{"formula": "Ge2Sn", "sg": "P-3m1", "case": "neutral Ge vacancy (next to 3 Ge and 1 Sn), 24-atom cell, Sn-rich", "xc": "DFT-PBEsol", "remark": "doubtful: it includes the strain energy of another functional's geometry", "formation enthalpy [eV]": 0.8}
{"formula": "alpha-SnO", "sg": "P4/nmm", "case": "neutral Sn vacancy, under +0.5% of biaxial strain in the (001) plane, 32-atom cell, O-rich", "xc": "SevenNet-l3i5 (machine-learned potential)", "remark": "doubtful: it includes the strain energy of another functional's geometry", "formation enthalpy [eV]": -1.2}
{"formula": "MgZn4S4Se", "sg": "Cm", "case": "neutral Zn vacancy (site 4 of 4), 30-atom cell, from the pure elements", "xc": "DFT-PBEsol", "formation enthalpy [eV]": 4.1}
{"formula": "Hf3NbN4", "sg": "Pm-3m", "case": "neutral Hf-on-Nb antisite defect, 32-atom cell, from the pure elements", "xc": "RPBE", "remark": "doubtful: it includes the strain energy of another functional's geometry", "formation enthalpy [eV]": -1.5}
{"formula": "Ti3WAl8", "sg": "Amm2", "case": "neutral Al vacancy (next to 8 Al, 2 Ti and 2 W), 36-atom cell, from the pure elements", "xc": "PET-MAD-S 1.6 (machine-learned potential)", "formation enthalpy [eV]": 1.5}
{"formula": "SnZnSe2", "sg": "R3m", "case": "neutral Sn self-interstitial, 28-atom cell, from the pure elements", "xc": "PBE+D3(BJ)", "formation enthalpy [eV]": 0.5}
{"formula": "GaAlN2", "sg": "P3m1", "case": "neutral Al self-interstitial, under +1.6% of biaxial strain in the (0001) plane, 32-atom cell, from the pure elements", "xc": "DFT-PBE", "remark": "doubtful: it includes the strain energy of another functional's geometry", "formation enthalpy [eV]": 9.0}
{"formula": "Al5P2As3", "sg": "Imm2", "case": "neutral Al-on-As antisite (site 2 of 2), 30-atom cell, from the pure elements", "xc": "MACE-MPA-0 (machine-learned potential)", "formation enthalpy [eV]": 2.6}
{"formula": "zirconium pentatelluride", "case": "neutral Te vacancy (next to 4 Te and 2 Zr) in a sheet, 36-atom cell, Zr-rich", "xc": "DFT-PBE", "remark": "doubtful", "formation enthalpy [eV]": 1.0}
{"formula": "Ge5Si7", "sg": "P3m1", "case": "neutral Ge vacancy (site 1 of 5), 36-atom cell, Ge-rich", "xc": "DFT-r2SCAN", "remark": "doubtful: it includes the strain energy of another functional's geometry", "formation enthalpy [eV]": 4.0}
{"formula": "Sn2GeSiO8", "sg": "Cmm2", "case": "neutral Sn vacancy (site 1 of 2), 24-atom cell, from the pure elements", "xc": "TPSS", "remark": "doubtful: it includes the strain energy of another functional's geometry", "formation enthalpy [eV]": 10.3}
{"formula": "ZnAlInSe4", "sg": "I-4", "case": "neutral In-on-Al antisite defect, 35-atom cell, from the pure elements", "xc": "DFT-PBE", "formation enthalpy [eV]": 0.9}
{"formula": "Sr4MgZnN4", "sg": "Cmmm", "case": "neutral N vacancy (next to 1 Mg), 30-atom cell, from the pure elements", "xc": "DFT-r2SCAN", "formation enthalpy [eV]": 1.8}
{"formula": "iron palladium", "sg": "R-3m", "case": "neutral Fe vacancy, 32-atom cell, Fe-rich", "xc": "SevenNet-l3i5 (machine-learned potential)", "formation enthalpy [eV]": 0.9}
{"formula": "HfZr2TiSi8", "sg": "Cm", "case": "neutral Si vacancy (site 2 of 6), 24-atom cell, from the pure elements", "xc": "DFT-PBE", "formation enthalpy [eV]": 1.1}
{"formula": "ZrVSi", "sg": "P4/nmm", "case": "neutral Si vacancy, 24-atom cell, from the pure elements", "xc": "DFT-PBE", "formation enthalpy [eV]": 4.2}